* As dangling bond backed by one each of Al, Ga and In, with an S atom added, near the interface of Al2O3 on As-terminated In0.5Ga0.5As(001), 0.8 Å deep in In0.5Ga0.5As, measured from interface 2, its As-terminated (001) bottom face adjoining Al2O3: HSE (remark: one site in one model; a lower structure may be missing; the passivant also bonds to other atoms; a nearby site is lower; a lower state of another sort isn't counted; this method missed its lab check) E(0/-1) − EV, with EV of In0.5Ga0.5As 0.13 eV